Simulation summary

Mo-site Ni in free-standing 2H-MoS$_2$ single layer; r²SCAN+rVV10 (remark: not checked against measurements); formation energy of the uncharged defect relative to face-centred cubic nickel and body-centred cubic molybdenum: 4.65 eV
W-site Ta in free-standing 2H-WTe$_2$ single layer; rev-vdW-DF2 (remark: not checked against measurements); zero-charge formation energy from bcc Ta and bcc W metals: -0.69 eV
free-standing monolayer phosphorene with an N adatom; rev-vdW-DF2 (remark: the same atoms are lower as another defect; not checked against measurements); neutral defect formation energy referenced to N$_2$ gas: 1.37 eV
Sb_Sn in a puckered SnS single layer without substrate; r²SCAN+rVV10 (remark: a lower bound, as the guest's own compounds aren't counted; not checked against measurements); neutral defect formation energy under Sn-rich conditions, with μ_Sb referenced to solid Sb: 1.48 eV; neutral defect formation energy under S-rich conditions, with μ_Sb referenced to solid Sb: 0.71 eV
S on Pd's site in free-standing monolayer PdS2 (pentagonal); HSE06 (remark: a hybrid suits the metal reservoir poorly; not checked against measurements); formation energy when neutral (from α-S and fcc Pd): 2.63 eV; ΔE$_f$, neutral charge state, S-rich conditions: 1.34 eV; ΔE$_f$, neutral charge state, Pd-rich conditions: 3.27 eV
B on Se's site in free-standing monolayer 2H-MoSe2; HSE06 (remark: not checked against measurements); formation energy when neutral (from α-B and solid Se): 3.48 eV
S vacancy filled by CH$_2$ in a freestanding 2H-WS$_2$ monolayer; r²SCAN+rVV10 (remark: not checked against measurements); formation energy when neutral (from graphite, H2 gas and α-S): 2.08 eV
N_S in free-standing monolayer 1T-HfS$_2$; HSE06 (remark: depends on the cell's size; not checked against measurements); formation energy in the neutral charge state with gas-phase N$_2$ and α-S as references: 2.22 eV
H_Se in free-standing monolayer 1T-HfSe$_2$; r²SCAN+rVV10 (remark: depends on the cell's size; not checked against measurements); formation energy for charge state q = 0, with μ_Se from solid Se and the other species referenced to H$_2$ gas: 2.46 eV
tin vacancy in free-standing single-layer 1T-SnS$_2$; r²SCAN+rVV10 (remark: the same atoms are lower as another defect; depends on the cell's size; not checked against measurements); neutral-defect formation energy with μ_Sn from α-Sn: 4.45 eV; ΔE$_f$, neutral charge state, Sn-rich conditions: 4.45 eV; ΔE$_f$, neutral charge state, S-rich conditions: 3.07 eV
S on Se's site in free-standing monolayer 1T-SnSe2; rev-vdW-DF2 (remark: not checked against measurements); formation energy when neutral (from α-S and solid Se): -0.13 eV
Au on Se's site in free-standing monolayer InSe; r²SCAN+rVV10 (remark: not checked against measurements); formation energy when neutral (from fcc Au and solid Se): 3.02 eV
Ti_ad on the S-terminated surface of free-standing monolayer WSSe (Janus 2H); r²SCAN+rVV10 (remark: not checked against measurements); neutral formation energy referenced to hcp Ti: 2.15 eV
an adatom of Hf on free-standing monolayer 2H-WSe2; rev-vdW-DF2 (remark: the same atoms are lower as another defect; not checked against measurements); neutral formation energy referenced to hcp Hf: 4.85 eV
intralayer H interstitial in free-standing monolayer 1T-PtSe$_2$; r²SCAN+rVV10 (remark: not checked against measurements); neutral defect formation energy referenced to H$_2$ gas: 0.93 eV
aluminum on the boron site in freestanding monolayer h-BN; r²SCAN+rVV10 (remark: depends on the cell's size; not checked against measurements); formation energy when neutral (from fcc Al and α-B): 2.61 eV
in-plane V_Te–V_Te complex in freestanding single-layer GaTe; r²SCAN+rVV10 (remark: depends on the cell's size; not checked against measurements); neutral defect formation energy relative to bulk Te: 4.70 eV; ΔE$_f$, neutral charge state, Ga-rich conditions: 3.26 eV; ΔE$_f$, neutral charge state, Te-rich conditions: 4.70 eV
H_S in free-standing monolayer 1T-ZrS$_2$; rev-vdW-DF2 (remark: depends on the cell's size; not checked against measurements); formation energy in the neutral charge state with gas-phase H$_2$ and α-S as references: 2.19 eV
an adatom of F on free-standing monolayer 1T-PtS2; rev-vdW-DF2 (remark: not checked against measurements); neutral defect formation energy referenced to F$_2$ gas: -0.94 eV
Au_ad on the Se-terminated surface of free-standing monolayer MoSSe (Janus 2H); rev-vdW-DF2 (remark: not checked against measurements); E$_f$(q = 0), μ_Au = μ(fcc Au): 2.46 eV
free-standing GaS monolayer with an Sn adatom; r²SCAN+rVV10 (remark: not checked against measurements); neutral-defect formation energy with μ_Sn from α-Sn: 2.64 eV
substitutional V on the Mo site next to a vacancy of Te in a freestanding 2H-MoTe$_2$ monolayer; r²SCAN+rVV10 (remark: not checked against measurements); formation energy when neutral (from bcc V, bcc Mo and solid Te): 2.53 eV
monolayer penta-PdSe$_2$ (free-standing) containing Rh_Pd; HSE06 (remark: a hybrid suits the metal reservoir poorly; a lower bound, as the guest's own compounds aren't counted; not checked against measurements); formation energy of the neutral defect under Se-rich conditions, with μ_Rh referenced to fcc Rh: -0.77 eV; formation energy of the neutral defect under Pd-rich conditions, with μ_Rh referenced to fcc Rh: 0.53 eV
N on Cl's site in free-standing monolayer ZrNCl (β); r²SCAN+rVV10 (remark: not checked against measurements); formation energy when neutral (from N2 gas and Cl2 gas): 4.86 eV
O on an outer site of S in free-standing monolayer TiS3; HSE06 (remark: a lower bound, as the guest's own compounds aren't counted; not checked against measurements); neutral dopant formation energy in Ti-rich conditions with O$_2$(g) as the O reference: -2.60 eV; neutral dopant formation energy in S-rich conditions with O$_2$(g) as the O reference: -1.11 eV